Q: What does transition-state theory on PBEsol with r2SCAN+rVV10's prefactor give for a single Si adatom on bare InP(110) (remark: the same calculation in r2SCAN+rVV10 missed its lab check on barriers; the adatom is metastable, as it's lower once it enters or rearranges the surface)?
A: The rate constant k_hop(25 °C) per path, second easiest direction is 0.18 s⁻¹, the rate constant k_hop(100 °C) per path, second easiest direction is 99 s⁻¹, the rate constant k_hop(250 °C) per path, second easiest direction is 130000 s⁻¹ and the rate constant k_hop(400 °C) per path, second easiest direction is 7.2e+06 s⁻¹.

Q: What does transition-state theory on r2SCAN+rVV10 give for an isolated Ge adatom on the clean (010) surface of NiSi (space group Pnma, shortest axis b) (remark: this method missed its lab check on barriers; probably depends on the cell's size; the thin slab distorts; the surface is metastable, as it has a lower form)?
A: The rate constant k_hop(25 °C) per path, second easiest direction is 1.4e-05 s⁻¹, the rate constant k_hop(100 °C) per path, second easiest direction is 0.046 s⁻¹, the rate constant k_hop(250 °C) per path, second easiest direction is 460 s⁻¹ and the rate constant k_hop(400 °C) per path, second easiest direction is 76000 s⁻¹.

Task: estimate the transition-state theory on r2SCAN+rVV10 result for a single V adatom on bare AlN(10-10) (remark: this method missed its lab check on barriers; the search for paths was incomplete; a saddle lies slightly off the traced path; assumes that the spin changes freely along the path).
Answer: rate constant k_hop(25 °C) per path, second easiest direction 2.6e-18 s⁻¹, rate constant k_hop(100 °C) per path, second easiest direction 4e-12 s⁻¹, rate constant k_hop(250 °C) per path, second easiest direction 4.7e-05 s⁻¹ and rate constant k_hop(400 °C) per path, second easiest direction 0.39 s⁻¹

Q: What does transition-state theory on r2SCAN+rVV10 with PBEsol's prefactor give for an Al monomer on W(211) (remark: this method missed its lab check on barriers; the program warned about an electronic state; the slab's magnetism may be an artefact)?
A: The rate constant k_hop(25 °C) per path, second easiest direction is 2.4e-18 s⁻¹, the rate constant k_hop(100 °C) per path, second easiest direction is 3.2e-12 s⁻¹, the rate constant k_hop(250 °C) per path, second easiest direction is 3.1e-05 s⁻¹ and the rate constant k_hop(400 °C) per path, second easiest direction is 0.23 s⁻¹.

Q: What does transition-state theory on rev-vdW-DF2 with r2SCAN+rVV10's prefactor give for a single In atom adsorbed on the Cl-passivated Si(100)-2×1 surface with one Cl per dimer atom (remark: the same calculation in r2SCAN+rVV10 missed its lab check on barriers)?
A: The rate constant k_hop(25 °C) per path, second easiest direction is 1.4e+06 s⁻¹, the rate constant k_hop(100 °C) per path, second easiest direction is 2e+07 s⁻¹, the rate constant k_hop(250 °C) per path, second easiest direction is 4.3e+08 s⁻¹ and the rate constant k_hop(400 °C) per path, second easiest direction is 2.4e+09 s⁻¹.

Task: estimate the transition-state theory on PBEsol result for a Mn monomer on Ru(101̄0) (remark: the same calculation in r2SCAN+rVV10 missed its lab check on barriers).
Answer: rate constant k_hop(25 °C) per path, second easiest direction 1.3e-05 s⁻¹, rate constant k_hop(100 °C) per path, second easiest direction 0.040 s⁻¹, rate constant k_hop(250 °C) per path, second easiest direction 370 s⁻¹ and rate constant k_hop(400 °C) per path, second easiest direction 58000 s⁻¹

Q: What does transition-state theory on RPBE with r2SCAN+rVV10's prefactor give for a single Co adatom on Cu(110) under 3% of biaxial tension (remark: not checked against measurements; the adatom is metastable, as it's lower once it enters or rearranges the surface)?
A: The rate constant k_hop(25 °C) per path, second easiest direction is 4.1e-09 s⁻¹, the rate constant k_hop(100 °C) per path, second easiest direction is 6.3e-05 s⁻¹, the rate constant k_hop(250 °C) per path, second easiest direction is 3.8 s⁻¹ and the rate constant k_hop(400 °C) per path, second easiest direction is 1700 s⁻¹.

Q: What does transition-state theory on RPBE with r2SCAN+rVV10's prefactor give for a Mg monomer on Mo(211) (remark: the same calculation in r2SCAN+rVV10 missed its lab check on barriers)?
A: The rate constant k_hop(25 °C) per path, second easiest direction is 3.4e-05 s⁻¹, the rate constant k_hop(100 °C) per path, second easiest direction is 0.11 s⁻¹, the rate constant k_hop(250 °C) per path, second easiest direction is 1000 s⁻¹ and the rate constant k_hop(400 °C) per path, second easiest direction is 170000 s⁻¹.